crystal  space group  case  functional  result
PtS₂Se₂Zr  C2/m, no. 12  biaxial ε_∥ = +1%, (100) plane  PBE+D3(BJ)  distance from Se to its farthest first-shell neighbor 2.694 Å; ε_zz (z normal to the (100) plane) -1.218 %
BiMgSbSe₄  C2/m, no. 12  +1% uniaxial deformation along [100]  DFT-PBE  distance from Se to its farthest first-shell neighbor 3.173 Å; average Poisson strain -0.275 %
Mg₅PbS₃Se₃  Cm, no. 8  under 4 GPa pressure  DFT-r2SCAN  distance from Se to its farthest first-shell neighbor 2.825 Å; dilatation ΔV/V -6.934 %
Cd₃S₂Se  C2/m, no. 12  biaxial ε_∥ = -1.2%, (001) plane  DFT-PBEsol  distance from Se to its farthest first-shell neighbor 2.855 Å; ε_zz (z normal to the (001) plane) 1.118 %